DFT results

a shorted capacitor of polar (Pca21) Hf0.5Zr0.5O2 (001) between Ti-ended TiN(111) electrodes, 8 cation planes thick, ordered alloy, rock-salt TiN strained to fit the film, abrupt single-domain model, polarization counted from cubic fluorite, with Hf in place of all the outermost cations at its top interface, polarized away from the top interface, planes counted from the interface that the polarization points away from / r²SCAN+rVV10 (remark: not checked against measurements; the film became distorted at an interface) / mean Bader charge per cation in cation plane 1 2.19 e / mean Bader charge per cation in cation plane 2 2.67 e / mean Bader charge per cation in cation plane 3 2.67 e / mean Bader charge per cation in cation plane 4 2.67 e / mean Bader charge per cation in cation plane 5 2.67 e / mean Bader charge per cation in cation plane 6 2.63 e
shorted metal-ferroelectric-metal structure of Pca2_1 Hf0.5Zr0.5O2(111) with Ru(0001) as top and bottom electrodes, 6 cation planes thick, ordered alloy, hcp Ru strained to fit the film, abrupt single-domain model, polarization counted from cubic fluorite, with Al in place of the metal of the electrode's first plane at its top interface, polarized toward the top interface, planes counted from the interface that the polarization points away from / r²SCAN+rVV10 (remark: not checked against measurements) / mean Bader charge per cation in cation plane 1 2.57 e / mean Bader charge per cation in cation plane 2 2.67 e / mean Bader charge per cation in cation plane 3 2.67 e / mean Bader charge per cation in cation plane 4 2.67 e / mean Bader charge per cation in cation plane 5 2.67 e / mean Bader charge per cation in cation plane 6 2.45 e
a shorted capacitor of wurtzite Ga0.67Sc0.33N (0001) between Rh-ended RhAl(001) electrodes, 8 cation planes thick, ordered alloy with zigzag chains of the rarer cation, CsCl-type RhAl strained to fit the film, abrupt single-domain model, planes counted from the interface that the polarization points away from / r²SCAN+rVV10 (remark: not checked against measurements) / mean Bader charge per cation in cation plane 1 1.68 e / mean Bader charge per cation in cation plane 2 1.70 e / mean Bader charge per cation in cation plane 3 1.70 e / mean Bader charge per cation in cation plane 4 1.70 e / mean Bader charge per cation in cation plane 5 1.70 e / mean Bader charge per cation in cation plane 6 1.70 e
shorted Zn0.67Mg0.33O thin-film capacitor (wurtzite structure, (0001) orientation) with TiB2(0001) electrodes terminated by titanium, 8 cation planes thick, ordered alloy with zigzag chains of the rarer cation, AlB2-type TiB2 strained to fit the film, single domain, planes counted from the interface that the polarization points away from / r²SCAN+rVV10 (remark: not checked against measurements; the electrode is strained by up to 7.3%; an interface reacted) / mean Bader charge per cation in cation plane 1 1.01 e / mean Bader charge per cation in cation plane 2 1.37 e / mean Bader charge per cation in cation plane 3 1.39 e / mean Bader charge per cation in cation plane 4 1.40 e / mean Bader charge per cation in cation plane 5 1.40 e / mean Bader charge per cation in cation plane 6 1.40 e
shorted metal-ferroelectric-metal structure of Pca2_1 ZrO2(001) with Mo(110) as top and bottom electrodes, 8 cation planes thick, bcc Mo strained to fit the film, abrupt single-domain model, polarization counted from cubic fluorite, with 1/2 O added and 1/2 H added for each outermost cation at its top interface, polarized away from the top interface, planes counted from the interface that the polarization points away from / r²SCAN+rVV10 (remark: not checked against measurements) / mean Bader charge per cation in cation plane 1 2.63 e / mean Bader charge per cation in cation plane 2 2.68 e / mean Bader charge per cation in cation plane 3 2.68 e / mean Bader charge per cation in cation plane 4 2.68 e / mean Bader charge per cation in cation plane 5 2.68 e / mean Bader charge per cation in cation plane 6 2.68 e
slab of Pca2_1 Hf0.5Zr0.5O2(111) in contact on both sides with the (111) surface of short-circuited rhodium electrodes, 6 cation planes thick, ordered alloy, fcc Rh strained to fit the film, abrupt single-domain model, polarization counted from cubic fluorite, polarized from bottom to top, with one O vacancy just under cation plane 6 from the bottom (by its place in the cubic fluorite), on a site that is fourfold in the bulk, one per 45 Å², neutral cell, planes counted from the interface that the polarization points away from / r²SCAN+rVV10 (remark: not checked against measurements) / mean Bader charge per cation in cation plane 1 2.59 e / mean Bader charge per cation in cation plane 2 2.67 e / mean Bader charge per cation in cation plane 3 2.67 e / mean Bader charge per cation in cation plane 4 2.67 e / mean Bader charge per cation in cation plane 5 2.66 e / mean Bader charge per cation in cation plane 6 2.40 e
slab of Pca2_1 Hf0.5Zr0.5O2(111) in contact on both sides with the (111) surface of short-circuited platinum electrodes, 6 cation planes thick, ordered alloy, fcc Pt strained to fit the film, abrupt single-domain model, polarization counted from cubic fluorite, with 1/2 O removed for each outermost cation at its top interface, polarized toward the top interface, planes counted from the interface that the polarization points away from / r²SCAN+rVV10 (remark: not checked against measurements; an electrode reconstructed) / mean Bader charge per cation in cation plane 1 2.63 e / mean Bader charge per cation in cation plane 2 2.67 e / mean Bader charge per cation in cation plane 3 2.67 e / mean Bader charge per cation in cation plane 4 2.67 e / mean Bader charge per cation in cation plane 5 2.67 e / mean Bader charge per cation in cation plane 6 2.46 e
a shorted capacitor of monoclinic (P21/c) HfO2 (001) between O-ended RuO2(100) electrodes, 8 cation planes thick, clamped to the polar phase's lattice, twofold axis a along the polar phase's long axis, rutile RuO2 strained to fit the film, single domain, planes counted from an interface, mean of both sides / r²SCAN+rVV10 (remark: not checked against measurements; an electrode reconstructed; an interface reacted) / mean Bader charge per cation in cation plane 1 2.62 e / mean Bader charge per cation in cation plane 2 2.64 e / mean Bader charge per cation in cation plane 3 2.64 e / mean Bader charge per cation in cation plane 4 2.64 e
a shorted capacitor of tetragonal (P4mm) PbZr0.5Ti0.5O3 (001) between Au(001) electrodes, 16 cation planes thick, ending in (Zr,Ti)O2 below and PbO above, ordered alloy, fcc Au strained to fit the film, abrupt single-domain model, polarized toward the top interface, planes counted from the interface that the polarization points away from / r²SCAN+rVV10 (remark: not checked against measurements) / mean Bader charge per cation in cation plane 1 2.41 e / mean Bader charge per cation in cation plane 2 1.41 e / mean Bader charge per cation in cation plane 3 2.47 e / mean Bader charge per cation in cation plane 4 1.40 e / mean Bader charge per cation in cation plane 5 2.47 e / mean Bader charge per cation in cation plane 6 1.40 e
FE PbZr0.5Ti0.5O3 (tetragonal, P4mm, (001) orientation) between the Ni-terminated faces of two NiAl(001) electrodes shorted together, 16 cation planes thick, ending in (Zr,Ti)O2 below and PbO above, ordered alloy, CsCl-type NiAl strained to fit the film, abrupt single-domain model, polarized away from the top interface, planes counted from the interface that the polarization points away from / r²SCAN+rVV10 (remark: not checked against measurements) / mean Bader charge per cation in cation plane 1 1.32 e / mean Bader charge per cation in cation plane 2 2.46 e / mean Bader charge per cation in cation plane 3 1.41 e / mean Bader charge per cation in cation plane 4 2.47 e / mean Bader charge per cation in cation plane 5 1.41 e / mean Bader charge per cation in cation plane 6 2.47 e
wurtzite-phase Al0.67Sc0.33N (0001) layer between two grounded Ti-terminated TiN (111) contacts, 8 cation planes thick, ordered alloy with zigzag chains of the rarer cation, rock-salt TiN strained to fit the film, abrupt single-domain model, with Hf in place of all the outermost cations at its top interface, polarized toward the top interface, planes counted from the interface that the polarization points away from / r²SCAN+rVV10 (remark: not checked against measurements; the electrode is strained by up to 5.6%) / mean Bader charge per cation in cation plane 1 2.14 e / mean Bader charge per cation in cation plane 2 2.23 e / mean Bader charge per cation in cation plane 3 2.23 e / mean Bader charge per cation in cation plane 4 2.23 e / mean Bader charge per cation in cation plane 5 2.23 e / mean Bader charge per cation in cation plane 6 2.22 e
(0001)-oriented wurtzite Al0.67Sc0.33N between shorted (111)-oriented platinum electrodes, 8 cation planes thick, ordered alloy with zigzag chains of the rarer cation, fcc Pt strained to fit the film, abrupt single-domain model, with 1 N removed and 1 O added for each outermost cation at its top interface, polarized toward the top interface, planes counted from the interface that the polarization points away from / r²SCAN+rVV10 (remark: not checked against measurements) / mean Bader charge per cation in cation plane 1 2.23 e / mean Bader charge per cation in cation plane 2 2.23 e / mean Bader charge per cation in cation plane 3 2.23 e / mean Bader charge per cation in cation plane 4 2.23 e / mean Bader charge per cation in cation plane 5 2.23 e / mean Bader charge per cation in cation plane 6 2.23 e
short-circuited Al/BaTiO3/Al heterostructure (tetragonal P4mm film, all layers (001)-oriented), 17 cation planes thick, ending in BaO, fcc Al strained to fit the film, started as one domain, polarity named as it started, planes counted from the interface that the polarization points away from / r²SCAN+rVV10 (remark: not checked against measurements; the film split into two opposed domains, so its polarization and field are only means; an electrode reconstructed) / mean Bader charge per cation in cation plane 1 1.48 e / mean Bader charge per cation in cation plane 2 2.22 e / mean Bader charge per cation in cation plane 3 1.56 e / mean Bader charge per cation in cation plane 4 2.26 e / mean Bader charge per cation in cation plane 5 1.56 e / mean Bader charge per cation in cation plane 6 2.27 e